PBE+D3(BJ) predicts that trigonal GeSSe in P3m1 has a bulk modulus K of 40 GPa.

Stillinger-Weber (force field) gives rhombohedral cadmium zinc telluride Cd$_4$ZnTe$_5$ in R3m a bulk modulus K of 45 GPa.

PET-OMat-S (machine-learned potential) gives trigonal tungsten molybdenum nitride WMo$_3$N$_4$ in P$\bar{3}$m1 a bulk modulus K of 359 GPa.

PET-OMAD-S+D3(BJ) (machine-learned potential) gives rhombohedral ZnGeN$_2$ in R$\bar{3}$m a bulk modulus K of 218 GPa.